Mo3Si (Pm-3n), free-standing 1.12 nm thick (110) film, 13 atomic layers, both faces Si-terminated by DFT-r2SCAN (remark: not checked against measurements) → excess energy with respect to bulk at 0 K with diamond-cubic silicon as the reference for surplus atoms 0.275 eV per atom, surface energy per nominal area at 0 K (excess atoms referenced to diamond-cubic Si) 1.69 J/m^2
ditantalum nitride (P-3m1), unsupported Ø 0.58 nm nanowire with [2-1-10] axial orientation, made, 6 atoms/cell, cell formula Ta$_4$N$_2$ by PBEsol on rescaled r2SCAN geometries (remark: not checked against measurements) → energy ΔE above the bulk crystalline phase (T = 0 K) 1.807 eV per atom, surface excess energy based on nominal area at 0 K 3.15 J/m^2
titanium (P6$_3$/mmc), unsupported Ø 1.16 nm nanowire with [2-1-10] axial orientation, made, 18 atoms per unit cell by RPBE on rescaled r2SCAN geometries (remark: not checked against measurements; partly reconstructed from the ideal cut) → energy ΔE above the bulk crystalline phase (T = 0 K) 0.692 eV per atom, surface excess energy based on nominal area at 0 K 1.82 J/m^2
zirconium disilicide (Cmcm), freestanding (110) thin film (t = 0.48 nm), 8 atomic layers, symmetric Si termination, as-cut d$_{12}$ = 0.37 Å to the subsurface Si layer by DFT-r2SCAN (remark: not checked against measurements; partly reconstructed from the ideal cut) → excess energy with respect to bulk at 0 K with diamond-cubic silicon as the reference for surplus atoms 0.653 eV per atom, surface energy per nominal area at 0 K (excess atoms referenced to diamond-cubic Si) 1.49 J/m^2
AlSc (Pm-3m), freestanding (110) thin film (t = 0.48 nm), 2-atomic-layer-thick film by DFT-r2SCAN (remark: not checked against measurements) → energy ΔE above the bulk crystalline phase (T = 0 K) 0.665 eV per atom, surface excess energy based on nominal area at 0 K 1.32 J/m^2
tantalum disilicide (P6$_2$22), freestanding (10-11) thin film (t = 0.43 nm), 11 atomic layers, symmetric Si termination, as-cut d$_{12}$ = 0.67 Å to the subsurface Si layer by RPBE on rescaled r2SCAN geometries (remark: not checked against measurements) → excess energy with respect to bulk at 0 K with diamond-cubic silicon as the reference for surplus atoms 0.763 eV per atom, surface energy per nominal area at 0 K (excess atoms referenced to diamond-cubic Si) 1.78 J/m^2
hafnium nitride (Fm-3m), freestanding (110) thin film (t = 0.64 nm), 4-atomic-layer-thick film by DFT-r2SCAN (remark: not checked against measurements; magnetic here, unlike the bulk, perhaps spuriously) → energy ΔE above the bulk crystalline phase (T = 0 K) 0.637 eV per atom, surface excess energy based on nominal area at 0 K 2.84 J/m^2
TiN (Fm-3m), free-standing 5.08 nm thick (100) film, 24 atomic layers by PBEsol on rescaled r2SCAN geometries (remark: not checked against measurements) → energy ΔE above the bulk crystalline phase (T = 0 K) 0.034 eV per atom, surface excess energy based on nominal area at 0 K 1.48 J/m^2
Al2Sc (Fd-3m), free-standing 1.96 nm thick (111) film, 17 atomic layers, both faces Al-terminated and cut 1.64 Å above the next Sc layer by DFT-r2SCAN (remark: not checked against measurements) → energy per atom relative to the bulk crystal at 0 K (excess atoms referenced to Al metal) 0.112 eV per atom, surface energy per nominal area at 0 K (excess atoms referenced to Al metal) 0.98 J/m^2
Al3Zr (I4/mmm), free-standing 1.27 nm thick (110) film, D023 structure, 9 atomic layers, both faces Al-terminated by DFT-r2SCAN (remark: not checked against measurements) → energy per atom relative to the bulk crystal at 0 K (excess atoms referenced to Al metal) 0.217 eV per atom, surface energy per nominal area at 0 K (excess atoms referenced to Al metal) 1.29 J/m^2
triniobium aluminide (Pm-3n), unsupported Ø 1.02 nm nanowire with [100] axial orientation, made, 24 atoms/cell, cell formula Al$_6$Nb$_{18}$ by DFT-r2SCAN (remark: not checked against measurements; magnetic here, unlike the bulk, perhaps spuriously) → energy ΔE above the bulk crystalline phase (T = 0 K) 1.047 eV per atom, surface excess energy based on nominal area at 0 K 2.42 J/m^2
AlPt (P2$_1$3), unsupported Ø 2.1 nm nanowire with [100] axial orientation, made, 116 atoms/cell, cell formula Al$_{58}$Pt$_{58}$ by PBEsol on rescaled r2SCAN geometries (remark: not checked against measurements) → energy ΔE above the bulk crystalline phase (T = 0 K) 0.327 eV per atom, surface excess energy based on nominal area at 0 K 1.90 J/m^2